Simulation summary

Mg2Au [Pnma] by EV93 → D(E) averaged from about 0.4 eV below to about 0.4 eV above EF 0.327 states/eV per atom
La4As2SbBi [P2/m], neutral H_i, 32-atom cell by DFT-PBEsol (remark: doubtful: the average over energy may be far from the value at the Fermi level itself, and can even change the other way) → D(E) averaged from about 0.4 eV below to about 0.4 eV above EF 0.362 states/eV per atom
IrRh2Co4 [C2/m], Pd substituting for Rh, 1 in 10 by DFT-PBEsol → lattice parameter a 8.521 Å, lattice parameter b 2.610 Å, cell parameter along the c axis 7.588 Å, ⟨d⟩ from the doped site to its 12 NNs 2.598 Å, ΔV_atom/V_atom 0.308 %
NbNiAl2 [P4/mmm], Si substituting for Al, 1 in 16 by DFT-PBEsol → D(E) averaged from about 0.4 eV below to about 0.4 eV above EF 0.401 states/eV per atom